r²SCAN gives Y2Pt3Sn5 [Ibam] a N(EF) with SOC of 0.33 per eV per atom.
r2SCAN shifted to the HSE06 gap gives Li2LaPrO2Se2 [P4mm] an index of refraction at 589 nm for light polarized perpendicular to the c-axis of 2.36 and an index of refraction along c at a wavelength of 589 nm of 2.28.